Computed values

With DD-PBE0 on HSE06 geometries, we obtain for Ti on Hf's site next to Y on Zr's site in HfZrO4 (Pc) (polar orthorhombic phase, Hf and Zr in alternate (001) planes, charge 0, spin 1/2, about C1 symmetry) (remark: a lower, rearranged state exists) a spin population summed over all Hf atoms of 0.00 electrons, a spin population summed over all O atoms of 1.06 electrons, a spin population summed over all Ti atoms of -0.04 electrons, a spin population summed over all Y atoms of 0.00 electrons and a spin population summed over all Zr atoms of -0.01 electrons. With DD-PBE0 on HSE06 geometries, we obtain for the point defect Sc_Hf in monoclinic HfO2 (q = +1, S = 1, approximate C1 symmetry) (remark: a lower, rearranged state exists) a spin population summed over all Hf atoms of -0.06 electrons, a spin population summed over all O atoms of 2.07 electrons and a spin population summed over all Sc atoms of -0.02 electrons.